Computed values

| compound | space group | system | theory | remark | DOS within ~0.2 eV of E_F [states/eV per atom] | Fermi-surface average of v_F [10⁵ m/s] |
|---|---|---|---|---|---|---|
| cubic AgSn2 | Fm-3m | on the lattice of IrSn2 | MS2 | doubtful | 0.435 | 11.52 |